1. In4AlN3P2 [R3m]: LAK calculated energy gap 0.0 eV
2. monoclinic Nb1 O6 Ti1 V1 [Cm], +1.5% (001) biaxial strain: PBE V/N 12 Å3/atom
3. TiMoCo4 [F-43m], +1.5% uniaxial strain along [111]: PBEsol V/N 12 Å3/atom
4. Ta2CoB2 [P4/mbm]: PBE length of lattice vector a 5.788 angstrom, c-axis length 3.357 angstrom
5. Ga2InP3 [P3m1], -2.25% biaxial strain in the (0001) plane: HSE06@PBE calculated energy gap 1.8 eV
6. V5MoN6 [P-6m2], on the lattice of Nb5MoN6: PBEsol calculated energy gap 0.0 eV
7. NaBeSb [P63/mmc], -0.8% biaxial strain in the (0001) plane: SevenNet-0+D3(BJ) (machine-learned potential) strain energy 1.247 meV/atom, half-trace of the in-plane stress tensor (compression negative) -1.128 GPa
8. cubic In2 Li1 Ru1 [Fm3̄m], +1.5% (110) biaxial strain: PBEsol lowest ω_opt(Γ) (< 0 if imaginary) 136.2 cm⁻¹